First-principles data

TaTe4 [No. 124] by PET-MAD-S 1.6 (machine-learned potential) → E_form -0.29 eV/atom
Ir3TeSe5 [No. 8] by PET-OMat-S (machine-learned potential) → E_form -0.30 eV/atom
CrB-type NiB by GGA-PBEsol → E_form -0.29 eV/atom; vs experiment: formation enthalpy = -46.4 kJ/mol, or -0.24 eV/atom (orthorhombic, 298 K)
ordered Hf0.5Zr0.5S1.5Te0.5 [No. 8], two-dimensional structure, 1 layer by rVV10 → E_form -1.38 eV/atom
1T-SnSe2 [No. 164] by TPSS (remark: doubtful: it includes the strain energy of another functional's geometry) → E_form -0.41 eV/atom; vs experiment: formation enthalpy = -124.7 kJ/mol, or -0.4308 eV/atom (298 K)
L11 PtCu by AM05 (remark: doubtful: it includes the strain energy of another functional's geometry) → E_form -0.13 eV/atom
Ru2CuAl6 [No. 12] by WC (remark: doubtful: it includes the strain energy of another functional's geometry) → E_form -0.47 eV/atom
In2SSe2 [No. 8] by PET-OMAD-S+D3(BJ) (machine-learned potential) → E_form -0.53 eV/atom
SnBiSbTe4 [No. 12] by r2SCAN+rVV10 → E_form -0.23 eV/atom
BiSbTe3 [No. 160] by r2SCAN+D4 → E_form -0.20 eV/atom
HfW2VO8 [No. 25] by GGA-PBEsol (remark: doubtful) → E_form -2.24 eV/atom
ordered ZnS0.5Te0.5 [No. 160] by revPBE (remark: doubtful: it includes the strain energy of another functional's geometry) → E_form -0.54 eV/atom